compound, space group, method, result
trigonal Ga2Pd2ScY, P-3m1, r2SCAN, unscreened Drude plasma frequency ħω_p 4.79 eV; lowest principal unscreened plasma frequency 4.56 eV; energy of the lowest-lying plasmon 6.80 eV; plasmonic quality factor −ε1/ε2 at 633 nm 0.29; solar absorptance αs (opaque) 41 %; light transmittance τv of a 10 nm layer 40 %
orthorhombic IrLa2Ge3, Fmmm, r2SCAN, unscreened Drude plasma frequency ħω_p 1.91 eV; lowest principal unscreened plasma frequency 1.81 eV; energy of the lowest-lying plasmon 13.61 eV; solar absorptance αs (opaque) 51 %; light transmittance τv of a 10 nm layer 27 %; width of the photon-energy range with hyperbolic dispersion 0.00 eV
Y2CoNiSi4, Amm2, r2SCAN, unscreened Drude plasma frequency ħω_p 4.61 eV; lowest principal unscreened plasma frequency 2.65 eV; energy of the lowest-lying plasmon 17.12 eV; solar absorptance αs (opaque) 47 %; light transmittance τv of a 10 nm layer 29 %; width of the photon-energy range with hyperbolic dispersion 0.00 eV
orthorhombic In6MgSr, Amm2, r2SCAN, unscreened Drude plasma frequency ħω_p 4.91 eV; lowest principal unscreened plasma frequency 4.47 eV; energy of the lowest-lying plasmon 11.08 eV; plasmonic quality factor −ε1/ε2 at 633 nm 1.1; solar absorptance αs (opaque) 23 %; light transmittance τv of a 10 nm layer 20 %
cubic RhMn2Ge, F-43m, r2SCAN, unscreened Drude plasma frequency ħω_p 4.30 eV; energy of the lowest-lying plasmon 17.44 eV; solar absorptance αs (opaque) 50 %; light transmittance τv of a 10 nm layer 29 %; mean imaginary part of the interband dielectric function from 800 to 2500 nm 22
orthorhombic ZnRuNiGe, Pmmm, r2SCAN, unscreened Drude plasma frequency ħω_p 4.72 eV; lowest principal unscreened plasma frequency 3.94 eV; energy of the lowest-lying plasmon 19.64 eV; plasmonic quality factor −ε1/ε2 at 633 nm 0.09; solar absorptance αs (opaque) 44 %; light transmittance τv of a 10 nm layer 25 %
hexagonal Sn2Zn3Ir2, P63/mmc, r2SCAN, unscreened Drude plasma frequency ħω_p 5.42 eV; lowest principal unscreened plasma frequency 4.15 eV; energy of the lowest-lying plasmon 16.35 eV; plasmonic quality factor −ε1/ε2 at 633 nm 0.08; solar absorptance αs (opaque) 38 %; light transmittance τv of a 10 nm layer 36 %
tetragonal Ga4Pt3PdLa2, P-4m2, r2SCAN, unscreened Drude plasma frequency ħω_p 4.19 eV; lowest principal unscreened plasma frequency 2.53 eV; energy of the lowest-lying plasmon 13.39 eV; plasmonic quality factor −ε1/ε2 at 633 nm 0.51; solar absorptance αs (opaque) 37 %; light transmittance τv of a 10 nm layer 35 %
orthorhombic scandium monocarbide (ScC), Pnma, r2SCAN, unscreened Drude plasma frequency ħω_p 1.95 eV; lowest principal unscreened plasma frequency 1.48 eV; energy of the lowest-lying plasmon 10.10 eV; solar absorptance αs (opaque) 65 %; light transmittance τv of a 10 nm layer 52 %; width of the photon-energy range with hyperbolic dispersion 0.00 eV
monoclinic Zn9Ni3Y, C2/m, r2SCAN, unscreened Drude plasma frequency ħω_p 4.30 eV; lowest principal unscreened plasma frequency 4.00 eV; energy of the lowest-lying plasmon 13.14 eV; plasmonic quality factor −ε1/ε2 at 633 nm 0.27; solar absorptance αs (opaque) 34 %; light transmittance τv of a 10 nm layer 24 %
Y2InGa, P4/mmm, r2SCAN, unscreened Drude plasma frequency ħω_p 3.88 eV; lowest principal unscreened plasma frequency 3.27 eV; energy of the lowest-lying plasmon 12.84 eV; solar absorptance αs (opaque) 41 %; light transmittance τv of a 10 nm layer 21 %; width of the photon-energy range with hyperbolic dispersion 0.00 eV
Sc2AlB6, Pbam, r2SCAN, unscreened Drude plasma frequency ħω_p 3.37 eV; lowest principal unscreened plasma frequency 1.93 eV; energy of the lowest-lying plasmon 20.20 eV; solar absorptance αs (opaque) 48 %; light transmittance τv of a 10 nm layer 36 %; width of the photon-energy range with hyperbolic dispersion 0.00 eV
tetragonal Fe4TiP2, P42/mnm, r2SCAN, unscreened Drude plasma frequency ħω_p 3.28 eV; lowest principal unscreened plasma frequency 3.16 eV; energy of the lowest-lying plasmon 20.17 eV; solar absorptance αs (opaque) 41 %; light transmittance τv of a 10 nm layer 23 %; width of the photon-energy range with hyperbolic dispersion 0.00 eV
orthorhombic ScY3Sb2, Immm, r2SCAN+rVV10, unscreened Drude plasma frequency ħω_p 2.87 eV; lowest principal unscreened plasma frequency 2.19 eV; energy of the lowest-lying plasmon 14.44 eV; solar absorptance αs (opaque) 57 %; light transmittance τv of a 10 nm layer 44 %; width of the photon-energy range with hyperbolic dispersion 0.00 eV
tetragonal Al6RhLa, P4/mmm, r2SCAN, unscreened Drude plasma frequency ħω_p 4.53 eV; lowest principal unscreened plasma frequency 3.86 eV; energy of the lowest-lying plasmon 14.73 eV; plasmonic quality factor −ε1/ε2 at 633 nm 0.10; solar absorptance αs (opaque) 39 %; light transmittance τv of a 10 nm layer 22 %
orthorhombic Rh5NbZr2, Pbam, r2SCAN, unscreened Drude plasma frequency ħω_p 3.00 eV; lowest principal unscreened plasma frequency 2.75 eV; energy of the lowest-lying plasmon 11.00 eV; solar absorptance αs (opaque) 43 %; light transmittance τv of a 10 nm layer 18 %; width of the photon-energy range with hyperbolic dispersion 0.00 eV
orthorhombic Al2Au3, Pnma, r2SCAN, unscreened Drude plasma frequency ħω_p 4.57 eV; lowest principal unscreened plasma frequency 4.31 eV; plasmonic quality factor −ε1/ε2 at 633 nm 0.62; solar absorptance αs (opaque) 29 %; light transmittance τv of a 10 nm layer 19 %; width of the photon-energy range with hyperbolic dispersion 0.00 eV
orthorhombic Co5Mn, Cmmm, r2SCAN, unscreened Drude plasma frequency ħω_p 6.21 eV; lowest principal unscreened plasma frequency 5.67 eV; energy of the lowest-lying plasmon 12.00 eV; plasmonic quality factor −ε1/ε2 at 633 nm 0.36; solar absorptance αs (opaque) 34 %; light transmittance τv of a 10 nm layer 21 %
tetragonal Bi2RhCa, P4/nmm, r2SCAN+rVV10, unscreened Drude plasma frequency ħω_p 5.74 eV; lowest principal unscreened plasma frequency 1.72 eV; energy of the lowest-lying plasmon 13.95 eV; plasmonic quality factor −ε1/ε2 at 633 nm 0.62; solar absorptance αs (opaque) 34 %; light transmittance τv of a 10 nm layer 35 %
ScZrPSe, R3m, r2SCAN, unscreened Drude plasma frequency ħω_p 2.18 eV; lowest principal unscreened plasma frequency 1.45 eV; energy of the lowest-lying plasmon 18.71 eV; solar absorptance αs (opaque) 51 %; light transmittance τv of a 10 nm layer 45 %; width of the photon-energy range with hyperbolic dispersion 0.00 eV
monoclinic InY4AsTe2, P2/m, r2SCAN+rVV10, unscreened Drude plasma frequency ħω_p 2.36 eV; lowest principal unscreened plasma frequency 2.16 eV; energy of the lowest-lying plasmon 15.32 eV; solar absorptance αs (opaque) 60 %; light transmittance τv of a 10 nm layer 45 %; width of the photon-energy range with hyperbolic dispersion 0.00 eV
hexagonal SnSc3, P63/mmc, r2SCAN, unscreened Drude plasma frequency ħω_p 2.66 eV; lowest principal unscreened plasma frequency 2.60 eV; energy of the lowest-lying plasmon 14.21 eV; solar absorptance αs (opaque) 50 %; light transmittance τv of a 10 nm layer 26 %; width of the photon-energy range with hyperbolic dispersion 0.00 eV
Sr3GaTi2O9, P-3m1, r2SCAN, unscreened Drude plasma frequency ħω_p 1.86 eV; energy of the lowest-lying plasmon 1.03 eV; width of the transparent window on the high-energy side of the plasmon 2.61 eV; solar absorptance αs (opaque) 82 %; light transmittance τv of a 10 nm layer 96 %; width of the photon-energy range with hyperbolic dispersion 0.00 eV
orthorhombic Ga2AgBaGe, Imm2, r2SCAN, unscreened Drude plasma frequency ħω_p 3.94 eV; lowest principal unscreened plasma frequency 3.25 eV; energy of the lowest-lying plasmon 11.95 eV; solar absorptance αs (opaque) 44 %; light transmittance τv of a 10 nm layer 19 %; width of the photon-energy range with hyperbolic dispersion 0.00 eV
orthorhombic AlY2La, Immm, r2SCAN, unscreened Drude plasma frequency ħω_p 3.20 eV; lowest principal unscreened plasma frequency 2.88 eV; energy of the lowest-lying plasmon 11.67 eV; plasmonic quality factor −ε1/ε2 at 633 nm 0.11; solar absorptance αs (opaque) 41 %; light transmittance τv of a 10 nm layer 23 %
orthorhombic PtSc3N, Pnma, r2SCAN, unscreened Drude plasma frequency ħω_p 2.13 eV; lowest principal unscreened plasma frequency 1.97 eV; energy of the lowest-lying plasmon 12.13 eV; solar absorptance αs (opaque) 55 %; light transmittance τv of a 10 nm layer 46 %; width of the photon-energy range with hyperbolic dispersion 0.00 eV
hexagonal titanium arsenide (TiAs), P63/mmc, r2SCAN, unscreened Drude plasma frequency ħω_p 2.62 eV; lowest principal unscreened plasma frequency 2.09 eV; energy of the lowest-lying plasmon 19.52 eV; solar absorptance αs (opaque) 48 %; light transmittance τv of a 10 nm layer 29 %; width of the photon-energy range with hyperbolic dispersion 0.00 eV
L21 AlFeNi2, -, r2SCAN, unscreened Drude plasma frequency ħω_p 6.54 eV; energy of the lowest-lying plasmon 16.46 eV; solar absorptance αs (opaque) 39 %; light transmittance τv of a 10 nm layer 22 %; mean imaginary part of the interband dielectric function from 800 to 2500 nm 9.1
orthorhombic Y3CSe2, Immm, r2SCAN, unscreened Drude plasma frequency ħω_p 3.82 eV; lowest principal unscreened plasma frequency 3.10 eV; energy of the lowest-lying plasmon 1.41 eV; threshold photon energy ħω_ib for interband absorption 0.31 eV; width of the transparent window on the high-energy side of the plasmon 0.14 eV; solar absorptance αs (opaque) 63 %
rhombohedral Zn17Pr2, R-3m, r2SCAN, unscreened Drude plasma frequency ħω_p 4.24 eV; lowest principal unscreened plasma frequency 4.17 eV; energy of the lowest-lying plasmon 12.47 eV; solar absorptance αs (opaque) 36 %; light transmittance τv of a 10 nm layer 13 %; width of the photon-energy range with hyperbolic dispersion 0.00 eV
tetragonal Au2Ag, I41/amd, r2SCAN, unscreened Drude plasma frequency ħω_p 8.02 eV; lowest principal unscreened plasma frequency 7.91 eV; plasmonic quality factor −ε1/ε2 at 633 nm 6.7; solar absorptance αs (opaque) 18 %; light transmittance τv of a 10 nm layer 64 %; width of the photon-energy range with hyperbolic dispersion 0.00 eV
orthorhombic SnPd3Mg2, Cmmm, r2SCAN, unscreened Drude plasma frequency ħω_p 6.61 eV; lowest principal unscreened plasma frequency 6.29 eV; energy of the lowest-lying plasmon 11.73 eV; plasmonic quality factor −ε1/ε2 at 633 nm 1.0; solar absorptance αs (opaque) 29 %; light transmittance τv of a 10 nm layer 48 %